Calculated properties

With r²SCAN+U, we obtain for Sr₃CaCoO₆ [R3̄c] a magnitude of the Ca quadrupole coupling constant of 7.25 MHz, a highest NQR transition frequency for Ca of 1.55 MHz, a principal component of the electric field gradient at the cobalt site of 13.8 ×10²¹ V/m², an asymmetry parameter of the electric field gradient at Co of 0.52, a magnitude of the Co quadrupole coupling constant of 140 MHz and a highest NQR transition frequency for Co of 29.1 MHz.
With r²SCAN+rVV10, we obtain for Tl₂PdBr₂Cl₂ [Cmmm] an average Bader volume of Tl of 30.2 Å³, an average Bader volume of Pd of 21.9 Å³, an average Bader volume of Br of 34.4 Å³ and an average Bader volume of Cl of 28.0 Å³.
With r2SCAN meta-GGA, we obtain for the 99Ru Mössbauer spectrum of K2RuCl4F2 [C2/m] a Ru isomer shift relative to Ru metal of -0.33 mm/s, a Ru Mössbauer quadrupole coupling constant e²qQ of 1.21 mm/s, a principal component of the electric field gradient at the ruthenium site of 15.6 ×10²¹ V/m² and an asymmetry parameter of the electric field gradient at Ru of 0.01.
Calculations on Na₇PaS₆ [R3] with r²SCAN shifted to the HSE06 gap yield an ordinary index no at 589 nm (E ⊥ c) of 2.07 and a refractive index at 589 nm for light polarized along c of 2.05.
Calculations on Sr₂Rh₄Sn₃Sb [P4̄m2] with r2SCAN meta-GGA (remark: metallic, and in good metals electrons carry most of the heat) yield a K/G of 3.22, a longitudinal wave velocity of 4.22 km s⁻¹, a transverse sound velocity of 1.97 km s⁻¹, an average speed of sound of 2.22 km s⁻¹, a Debye temperature of 236 K and an amorphous limit of the lattice thermal conductivity of 0.58 W/m-K.
With r2SCAN meta-GGA, we obtain for ZnSeO₄ [Cmcm] an effective electron mass in the a direction of 0.32 mₑ, an electron effective mass me* along the b direction of 0.42 mₑ and an electron mass parallel to the c-axis of 0.48 mₑ.
Calculations on Fe₃Co₅ [P4/mmm] with r2SCAN meta-GGA yield an absorption cross section per unit volume of a small sphere in water from 400 to 700 nm of 14 μm²/μm³ and an absorption cross section per unit volume of a small sphere in water from 700 to 1350 nm of 6.3 μm²/μm³.
Calculations on Cd₃SeS₂ [Fdd2] with r²SCAN+rVV10 yield a formation energy per atom of -0.76 eV atom⁻¹.
With r²SCAN+rVV10 shifted to the HSE06 gap, we obtain for KCu₂Br₂Cl [Cmcm] a long-wavelength limit of the optical refractive index n∞ of 1.85, a high-frequency dielectric constant of 3.42, a real refractive index (589 nm) of 1.89, a birefringence Δn at long wavelengths of 0.022, a birefringence Δn at 589 nm of 0.022 and a V-number of 28.
Calculations on C6H9N3S3 [P63/m] with r²SCAN+rVV10 yield an elastic constant C11 of 41.0 GPa, an elastic constant C12 of 8.6 GPa, an elastic constant C13 of 2.4 GPa, an elastic constant C33 of 22.8 GPa and an elastic constant C44 of 0.2 GPa.
With r2SCAN meta-GGA, we obtain for Cu₅Ge₂ [R3m] a Cu 3d partial density of states at the Fermi level per eV per Cu atom of 0.11, a Ge 4s partial density of states at the Fermi level per eV per Ge atom of 0.069 and a Ge 4p partial density of states at the Fermi level per eV per Ge atom of 0.49.
With r²SCAN+rVV10 shifted to the HSE06 gap, we obtain for Rb₃Ca₂I₂Cl₅ [I4/mmm] an ordinary index no at 589 nm (E ⊥ c) of 1.72 and a refractive index at 589 nm for light polarized along c of 1.75.
Calculations on Er₃GaS₆ [Cmc2₁] with r²SCAN shifted to the HSE06 gap (remark: 4f levels left out) yield an E_onset (direct absorption, α = 1/μm) of 3.34 eV, a theoretical offset of the absorption onset above the band gap of 0.24 eV, an E_onset (direct absorption, α = 10/μm) of 3.94 eV, an α_dir(589 nm) of 0.00 per μm and a theoretical maximum power conversion efficiency of a 0.5 μm thick solar cell from direct absorption of 2.1 %.
Calculations on K₂Pb₃I₈ [C2/m] with r²SCAN+rVV10 yield a formation energy per atom of -1.00 eV atom⁻¹.
Calculations on LaCr4N4 [I4/m] with r2SCAN meta-GGA yield a volume of 11.2 Å³ per atom.
With r²SCAN+rVV10, we obtain for ScPSe₃ [R3̄] a principal component of the electric field gradient at the selenium site of 43.0 ×10²¹ V/m² and an asymmetry parameter of the electric field gradient at Se of 0.06.
With r²SCAN+U shifted to the HSE06 gap, we obtain for Tl3Mn2CrF9 [C2/m] a theoretical offset of the absorption onset above the band gap of 0.72 eV, an E_onset (direct absorption, α = 10/μm) of 5.63 eV, an α_dir(589 nm) of 0.00 per μm and a theoretical maximum power conversion efficiency of a 0.5 μm thick solar cell from direct absorption of 2.5 %.
Calculations on NdRuSi3 [I4mm] with r2SCAN meta-GGA yield a mean interband ε″ (800–2500 nm) of 27.
With r2SCAN meta-GGA, we obtain for Ag₂Nb₂(P₂O₇)₃ [P6₃/m] a G-modulus of 22.7 GPa, an elastic modulus (E) of 54.4 GPa, a negative ratio of transverse to axial strain of 0.20, a crystallographic density Dx of 3.36 g/cc, an inverse volume compressibility of 27.9 GPa and a universal elastic anisotropy (AU) of 0.80.
Calculations on MnPd₃Sn [C2/c] with r2SCAN meta-GGA yield a net magnetic moment μ of 0.00 μB/atom.
With r²SCAN+rVV10, we obtain for C4H10Cl2S2Zn [P21/c] a formation energy per atom of -0.37 eV atom⁻¹.
Calculations on Ba₄In₂N [I4₁/amd] with r2SCAN meta-GGA yield a N(EF) of 0.55 per eV per atom.
With r2SCAN meta-GGA, we obtain for AgInGa₄ [C2/m] a reflectivity at 450 nm of 83 %, a reflectivity at 550 nm of 83 %, a reflectivity at 633 nm of 82 % and a reflectivity at 650 nm of 82 %.
With r2SCAN meta-GGA, we obtain for Sr₂Pd₃In [P6₃/mmc] a ρλ figure of merit along the worst transport axis of 21.8 ×10⁻¹⁶ Ω m².